compound; space group; case; functional; remark; substitution energy E_sub [eV]
fcc Ag; -; W_Ag, 1 in 27; MACE-MPA-0 (machine-learned potential); -; 3.4
Ga8P2As3Sb3; Pm; Ge substituting for Ga (site 1 of 8), 1 in 16; BEEF-vdW; doubtful; 1.0
CaNi2P2O8; R-3; Ba substituting for Ca, 1 in 4; SCAN+rVV10; doubtful: it includes the strain energy of another functional's geometry; -0.8
Al8Si (aluminum silicide); #139; Cd_Al (next to 10 Al and 2 Si), 1 in 64; r²SCAN+SOC; doubtful: it includes the strain energy of another functional's geometry; 0.8
Sr2Rh4InAs3 (strontium rhodium indium arsenide); #21; Au_Rh (site 2 of 3), 1 in 12; PBEsol; -; 1.1
TiSi3C4; Amm2; V substituting for Ti, 1 in 6; HSE06; -; 0.6
L12 TaCo3; Pm-3m; Pt substituting for Ta, 1 in 8; r2SCAN; -; 0.6
Ti3Fe4P4 (titanium iron phosphide); #71; Mo_Ti (6-fold site), 1 in 9; PBEsol; -; 1.6